At the PBEsol level, Mo2SiAs (P-6m2, No. 187) shows a cell volume per atom of 15 Å3/atom.

According to Boltzmann equation in PET-MAD, on a structure that the potential relaxed and DFT didn't, Si2ON2 (Pbcn, No. 60) (temperature: 300) has an average κ_L at 300 K (MLIP, BTE) of 61.63 W/m·K, a κ_ph at 300 K along the most thermally conductive direction, from the BTE using a machine learning potential (MLP) of 73.41 W/m·K, a lowest directional lattice thermal conductivity at 300 K from the Boltzmann transport equation with a machine-learning interatomic potential of 40.09 W/m·K, a lattice thermal conductivity anisotropy ratio κ_max/κ_min at 300 K (BTE, machine-learned potential) of 1.83, a Tr(κ_L)/3 of the isotope-pure crystal at 300 K from the phonon Boltzmann equation with an ML interatomic potential of 62.43 W/m·K and an average phonon linewidth-to-frequency ratio at 300 K from the Boltzmann transport equation with a machine-learned interatomic potential of 0.41 %.

At the HSE06 level, LiAgGa2Te4 (I-42m, No. 121) shows a calculated E_g^dir of 1.14 eV.

At the r²SCAN level, Ru4AlSi3 (R-3m) shows a density ρ of 8.58 g/cc, a decomposition energy ΔE_d (compound minus competing phases) of -8 meV per atom, a cohesive energy per atom of 6.08 eV atom⁻¹ and a D(E_F) of 0.17 per eV per atom.